orthorhombic Pd<sub>3</sub>Bi (Pmmn) was studied in DFT-r2SCAN, where its atomic volume equals 17 Å³/atom.